Calculated properties

We ran DFT (PBE) on a neutral Ge-site vacancy in Ge1 Si1 Ti2 [Pmmm] (32-atom cell, from the pure elements) and found that its defect formation energy is 2.01 eV.
When a neutral Al-on-Ga antisite in Al2 Ga1 In1 N4 [Cm] (32-atom cell, from the pure elements) is calculated with DFT (PBEsol), the defect formation energy is -1.79 eV.
We ran DFT (r2SCAN) on a neutral Y-site vacancy in Al1 O3 Y1 [Imma] (40-atom cell, from the pure elements) and found that its defect formation energy is 13.63 eV.
We ran PET-OMat-S (machine-learned potential) on a neutral Hf-site vacancy (14-fold site) in Hf6 Ni1 Sb2 [P31m] (27-atom cell, from the pure elements) and found that its defect formation energy is 2.48 eV.
When a neutral Ga-site vacancy (site 2 of 2) in 3R-GaSe (under -1.5% of biaxial strain in the (0001) plane, 28-atom cell, Se-rich) is calculated with r²SCAN+D3(BJ) (remark: doubtful: it includes the strain energy of another functional's geometry), the defect formation energy is 1.37 eV.
We ran MACE-MPA-0 (machine-learned potential) on a neutral Si vacancy (8-fold site) in C49 TiSi2 [Cmcm] (30-atom cell, Ti-rich) and found that its defect formation energy is 1.00 eV.
We ran MACE-MPA-0 (machine-learned potential) on a neutral Cl-site vacancy in antiperovskite Li₃OCl (40-atom cell, from the pure elements) and found that its defect formation energy is 3.71 eV.
We ran DFT-LDA on a neutral Bi-site vacancy in Bi1 Sb1 Te3 [C2/m] (30-atom cell, from the pure elements) and found that its defect formation energy is 2.34 eV.